Simulation summary

[scalar-relativistic r²SCAN] isolated neutral Mo–Te atom pair, lowest electronic state found, unrestricted calculation: number of spin-up minus spin-down electrons with the atoms 0.9 Å apart = 0.00, number of spin-up minus spin-down electrons with the atoms 1 Å apart = 2, number of spin-up minus spin-down electrons with the atoms 1.1 Å apart = 2, number of spin-up minus spin-down electrons with the atoms 1.2 Å apart = 0.00, number of spin-up minus spin-down electrons with the atoms 1.3 Å apart = 0.00, number of spin-up minus spin-down electrons with the atoms 1.4 Å apart = 2